[r2SCAN meta-GGA] monoclinic GeNbTe₆ (space group Pm, No. 6): first-stage gravimetric Al uptake capacity = 1.2 %
[r2SCAN meta-GGA] Heusler ScCu2In (space group Fm-3m): first-stage gravimetric Al uptake capacity = 4.1 %
[r2SCAN meta-GGA] Ag3Al (space group Pm-3m): first-stage gravimetric Al uptake capacity = 15.4 %